Simulation summary

| Compound | Symmetry | Case | Theory | Remark | Result |
|---|---|---|---|---|---|
| Ir2GaSb | P-6m2 | +1.5% shear strain between [11-20] and [1-100] | PET-MAD-S 1.6 (machine-learned potential) | - | elastic strain energy 0.179 meV atom⁻¹; shear stress 0.269 GPa |
| W3MoS8 | - | 2D sheet, +2% uniaxial strain in its plane, at right angles to a shortest lattice vector, other dimensions held | PBEsol | - | elastic strain energy 4.872 meV atom⁻¹; uniaxial membrane stress (negative in compression) 2.829 N/m |
| In2CTe | R3m | +1.5% biaxial strain in the (0001) plane, other dimensions held | PET-MAD-S 1.6 (machine-learned potential) | - | elastic strain energy 4.888 meV atom⁻¹; mean in-plane stress σ∥ (positive = tensile) 2.041 GPa |
| NbW2MoSi8 | P2/m | +1% biaxial strain in the (010) plane | LDA | doubtful | elastic strain energy 3.572 meV atom⁻¹ |
| Cs4BiTaF12 | P-3m1 | -1% uniaxial strain along [1-100] | SevenNet-0+D3(BJ) (machine-learned potential) | - | elastic strain energy 0.120 meV atom⁻¹; uniaxial normal stress (compression negative) -0.179 GPa |
| bismuth tellurochloride | P6_3mc | +1.5% biaxial strain in the (0001) plane | PBE+D3(BJ) | - | elastic strain energy 2.199 meV atom⁻¹; mean in-plane stress σ∥ (positive = tensile) 0.743 GPa |
| wurtzite BeTe | P63mc | -0.75% uniaxial strain along [11-20] | PBEsol | - | elastic strain energy 0.433 meV atom⁻¹; uniaxial normal stress (compression negative) -0.816 GPa |
| Al8P2As3Sb3 | P3m1 | -1.2% uniaxial strain along [0001] | r²SCAN | - | elastic strain energy 1.552 meV atom⁻¹; uniaxial normal stress (compression negative) -1.673 GPa |
| SnGe2SiO8 | Cmm2 | -1% biaxial strain in the (001) plane | MACE-MPA-0+D3(BJ) (machine-learned potential) | - | elastic strain energy 2.425 meV atom⁻¹; mean in-plane stress σ∥ (positive = tensile) -4.045 GPa |
| Ba2YCu3O8 | P4/mmm | -0.75% biaxial strain in the (100) plane | PET-OMat-S (machine-learned potential) | - | elastic strain energy 0.795 meV atom⁻¹; mean in-plane stress σ∥ (positive = tensile) -1.315 GPa |
| MgZnO2 | Pmn2_1 | -2% biaxial strain in the (001) plane | rigid-ion Morse (force field) | - | elastic strain energy 4.945 meV atom⁻¹; mean in-plane stress σ∥ (positive = tensile) -3.499 GPa |
| SnGeSeTe | - | sheet, +0.8% uniaxial strain along a shortest lattice vector | LDA | - | elastic strain energy 0.267 meV atom⁻¹; uniaxial membrane stress (negative in compression) 0.477 N/m |
| InGa4AlP6 | Cm | +0.5% biaxial strain in the (100) plane | PET-OMAD-S (machine-learned potential) | - | elastic strain energy 0.495 meV atom⁻¹; mean in-plane stress σ∥ (positive = tensile) 0.752 GPa |
| W3MoO12 | Cmmm | +4.5% shear strain between [001] and [100] | LDA | - | elastic strain energy 5.781 meV atom⁻¹; shear stress 3.041 GPa |
| YSc4N5 | C2/m | +2% biaxial strain in the (001) plane | LDA | - | elastic strain energy 13.30 meV atom⁻¹; mean in-plane stress σ∥ (positive = tensile) 8.762 GPa |
| YScN2 | P4/mmm | +1.6% uniaxial strain along [110] | PET-MAD-S 1.6 (machine-learned potential) | - | elastic strain energy 3.088 meV atom⁻¹; uniaxial normal stress (compression negative) 4.576 GPa |